rVV10 run on Pt2ZrTiS4Se4 (space group C2/m) finished: E_f = -0.80 eV/atom
PBEsol run on Cd2SnGeP4 (space group I-4), biaxially strained by +2.4% in the (100) plane (remark: without LO-TO splitting) finished: highest-frequency Γ mode without LO–TO splitting = 349 cm-1
PET-OMat-S+D3(BJ) (machine-learned potential) run on Ba2Er2O5 (space group C2/m), biaxially strained by +0.75% in the (010) plane finished: mean atomic volume = 17.2 Å³ per atom
HISS run on MnAl (space group P4/mmm) (remark: doubtful; without LO-TO splitting) finished: highest-frequency Γ mode without LO–TO splitting = 286 cm-1